Computed values

## monoclinic ZrO2 (P21/c), Hf on Zr's site next to Mg on Zr's site, charge 0, atom: Mg with 7 O at 2.03 to 2.35 Å, part of the defect
r2SCAN ΔSCF results
remark: such values missed their lab check, which had only other elements; the frozen core may make Mg's shifts 10 to 20% too large
Mg 2p XPS chemical shift vs. Mg on the Zr site (q = -2): 0.44 eV
initial-state contribution to the Mg 2p core-level shift relative to substitutional Mg on the Zr site in charge state -2: 0.44 eV
core-hole screening contribution to the Mg 2p binding-energy shift with respect to substitutional Mg_Zr with charge -2: 0.00 eV

## Cu2O (Pn-3m), Mg on Cu's site next to Na on Cu's site, charge +1, atom: Mg with 4 O at 1.96 to 2.07 Å, part of the defect
HSE06 ΔSCF on r2SCAN geometries results
remark: such values missed their lab check, which had only other elements; the frozen core may make Mg's shifts 10 to 20% too large
Mg 2p XPS chemical shift vs. Mg on the Cu site (q = +1): -0.14 eV